Computed values

A Sr-on-Ba substitution in ZnBaP<sub>2</sub>O<sub>7</sub> (space group No. 2) (sublattice concentration 1/4) was studied in r2SCAN meta-GGA, where its lattice constant a equals 5.308 Å, its length of lattice vector b equals 7.283 Å, its c lattice constant equals 7.523 Å, its ⟨d<sub>NN</sub>⟩ (dopant site, 10-fold coordination) equals 2.821 Å and its change in average atomic volume equals -2.142 %.

Within r2SCAN meta-GGA, Nb<sub>2</sub>Ta<sub>3</sub>C<sub>2</sub>N<sub>3</sub> (space group No. 156) is found to have a lattice constant a of 2.986 Å and a c lattice constant of 14.33 Å.

A neutral H interstitial in Cs<sub>5</sub>F<sub>4</sub>Cl (space group No. 12) (30-atom host supercell) was studied in HSE06 hybrid DFT (remark: doubtful: the cell's symmetry or starting geometry may have kept it from a lower structure), where its computed max. energy gap near E<sub>F</sub> equals 5.588 eV.

Within HSE06 hybrid DFT, neutral antisite Si on the S sublattice (site 2 of 6) in In<sub>2</sub>Ag<sub>2</sub>SiS<sub>6</sub> (space group No. 9) (44-atom host supercell) is found to have a computed max. energy gap near E<sub>F</sub> of 0.936 eV and a computed gap between the highest occupied and lowest unoccupied levels of 0.936 eV. When undoped In2Ag2SiS6 (Cc) is measured, the optical gap is 2.0 eV (single crystal, 300 K).

Within HSE06 hybrid DFT, NaLiZnTe<sub>2</sub> (sodium lithium zinc telluride) (space group No. 156) is found to have a lattice constant a of 4.470 Å, a c lattice constant of 7.645 Å, a density ρ of 4.399 g/cc, an average nearest-neighbor distance of 2.772 Å and a minimum nearest-neighbour distance of 2.634 Å.

Within MS1, a F-on-N substitution in epsilon-Co<sub>3</sub>N (sublattice concentration 1/6) (remark: doubtful: it includes the strain energy of another functional's geometry) is found to have an energy of substitution of -1.19 eV.

intermetallic V<sub>3</sub>Cr<sub>5</sub> (space group No. 123) was studied in PET-OMat-S (machine-learned potential) (remark: without LO-TO splitting), where its top zone-centre optical mode equals 334 1/cm.

Within r2SCAN meta-GGA, neutral antisite S on the P sublattice in NiPS (space group No. 29) (24-atom host supercell) is found to have an average outward movement of the atoms coordinating the defect site of 0.017 Å and a max. displacement of host atoms of 0.032 Å.

A S-on-P substitution in RaCd<sub>2</sub>P<sub>2</sub> (radium cadmium phosphide) (space group No. 164) (sublattice concentration 1/12) was studied in DFT (PBEsol), where its computed max. energy gap near E<sub>F</sub> equals 0.449 eV and its computed gap between the highest occupied and lowest unoccupied levels equals 0.000 eV.

Within DFT (PBEsol), intermetallic Sc<sub>2</sub>Mo<sub>2</sub>Cr<sub>7</sub>Co (space group No. 6) (long dopant–dopant distance) is found to have a N(E) within ~0.4 eV of E<sub>F</sub> of 1.058 states/eV per atom and a pair interaction energy E<sub>int</sub> (negative values indicate attraction) of -0.133 eV.

A neutral native F interstitial in InMnGaF<sub>6</sub> (indium manganese gallium fluoride) (space group No. 149) (27-atom host supercell) was studied in OFR2, where its net spin magnetization integrated over the cell equals 14 μB and its maximum spin magnetic moment on a single atom equals 4.381 μB.

A Br-on-F substitution (2-fold site) in NaAgTl<sub>2</sub>F<sub>6</sub> (sodium silver thallium fluoride) (space group No. 146) (sublattice concentration 1/18) was studied in DFT (PBEsol), where its energy of substitution equals 1.58 eV.